First-principles data

At the DFT (PBE) level, MnScTaO5 in Cmc21 shows a magnetic moment per atom of 0.00 Bohr magnetons per atom.
At the r2SCAN meta-GGA level, EuPdSi in I41md, No. 109 shows a heat of formation of -0.81 eV/atom.
According to HSE06 hybrid DFT, Cs2WO4 in P-3m1, No. 164 has a calculated minimum direct band gap of 6.18 eV.
At the r2SCAN+rVV10 level, Ar2K3F3 in I4/mmm, No. 139 shows a magnetic moment per atom of 0.00 Bohr magnetons per atom.
At the r2SCAN meta-GGA level, Cs2PbMnCl6 in Fm-3m, No. 225 shows a largest atomic magnetic moment of 4.42 μ_B, a saturation magnetization of 0.00 T and an E(lowest non-FM order) − E(FM) of -6 meV per magnetic atom.
At the r2SCAN meta-GGA level, CaEuSc2O5 in Cmcm, No. 63 shows a largest atomic magnetic moment of 6.61 μ_B, a saturation magnetization of 0.00 T, a magnitude of the spin polarisation of the Fermi-level density of states of 0.0 % and an E(lowest non-FM order) − E(FM) of -1 meV per magnetic atom.
At the r2SCAN meta-GGA level, LaC9 in P6/mmm, No. 191 shows a density ρ of 3.54 g/cm³, an energy of cohesion of 7.31 eV/atom and a total density of states (TDOS) at EF of 0.12 per eV per atom.
At the r2SCAN meta-GGA level, CsCaAs in P4/nmm, No. 129 shows a volume per atom of 37.2 A^3/atom.
According to r2SCAN, of the electrons alone, BeCo2O4 in Fd-3m, No. 227 has a real part of the refractive index of 2.542 and a birefringence δ of 0.000.
At the rev-vdW-DF2 level, half-Heusler HfIrSb in F-43m shows a heat of formation of -0.86 eV/atom.
At the DFT (PBE) level, MgPt2Cu in Fm-3m shows a Cu d-band centre (occupied states only) of -2.07 eV.
According to r2SCAN+U+rVV10, Ni3MnCl8 in R-3m has a magnetic moment per atom of 0.00 Bohr magnetons per atom.
At the DFT (PBE) level, K4TiSe4 in I-4, No. 82 shows a magnetic moment per atom of 0.00 Bohr magnetons per atom.
In experiments on ZrW2 (Fd-3m), the density is 14.31 g/cm³ (Cu2Mg type). At the r2SCAN meta-GGA level, ZrW2 in Fd-3m, No. 227 shows a density ρ of 13.71 g/cm³, an energy above the lowest-energy combination of other phases of -135 meV per atom, an energy of cohesion of 7.34 eV/atom and a total density of states (TDOS) at EF of 0.39 per eV per atom.
According to DFT (PBE), KB3O5 in Cc has a volume per atom of 14.4 A^3/atom.
At the r2SCAN+rVV10 level, TiAsSe in P4/nmm, No. 129 (remark: the magnetic order is undecided) shows a magnetic moment per atom of 0.11 Bohr magnetons per atom.
According to r2SCAN meta-GGA, ScRh3Si7 in R-3c, No. 167 has a magnetic moment per atom of 0.00 Bohr magnetons per atom.
According to r2SCAN+U, K3Cr4F12 in Pm, No. 6 has a volume per atom of 14.4 A^3/atom.
At the r2SCAN meta-GGA level, Sr2MgPoO6 in R-3, No. 148 shows an electronic part of the relative permittivity at the r²SCAN level of 4.00.
At the r2SCAN meta-GGA level, SrEu2Cl6 in P-62m, No. 189 shows a calculated band gap Eg of 1.09 eV.
According to r2SCAN+rVV10, HgIn2SeS3 in Imm2, No. 44 has a heat of formation of -0.62 eV/atom.
At the r2SCAN+rVV10 level, Cs2YInBr6 in Fm-3m shows a magnetic moment per atom of 0.00 Bohr magnetons per atom.
At the r2SCAN+D4 level, CdWCl6 in P-6m2, No. 187 shows a largest atomic magnetic moment of 1.14 μ_B, a saturation magnetization of 0.00 T and an E(lowest non-FM order) − E(FM) of -13 meV per magnetic atom.
At the HSE06 hybrid DFT level, CeOBr in P63/mmc shows a calculated minimum direct band gap of 3.01 eV.
In experiments on CoF3 (R-3c), the ordered moment is 4.4 μB (for Co, 4.2 K). At the PBE+U level, CoF3 in C2/m, No. 12 shows a largest atomic magnetic moment of 3.00 μ_B, a saturation magnetization of 0.00 T and an E(lowest non-FM order) − E(FM) of -189 meV per magnetic atom.
At the r2SCAN+rVV10 level, (C2H3N)2(Br2) in C2/m, No. 12 shows a heat of formation of -0.01 eV/atom.
At the r2SCAN+rVV10 level, ordered W0.5Mo0.5Si2N4 in P-6m2, No. 187 shows an incompressibility of 133 GPa.
According to r2SCAN meta-GGA, Tl4BaSI4 in I4/m, No. 87 has a magnetic moment per atom of 0.00 Bohr magnetons per atom.
According to r2SCAN meta-GGA, TaVN2 in P63/mmc, No. 194 has a heat of formation of -1.27 eV/atom.
At the r2SCAN meta-GGA level, Th12Co6Zn in Im-3 shows a density ρ of 11.02 g/cm³, an energy of cohesion of 5.41 eV/atom and a total density of states (TDOS) at EF of 0.924 per eV per atom.
At the r2SCAN meta-GGA level, Gd6FeBi2 in P-62m shows a largest atomic magnetic moment of 7.52 μ_B, a saturation magnetization of 2.05 T and a magnitude of the spin polarisation of the Fermi-level density of states of 44 %.
According to r2SCAN meta-GGA, LaAu2Sn in R-3m has a heat of formation of -0.77 eV/atom.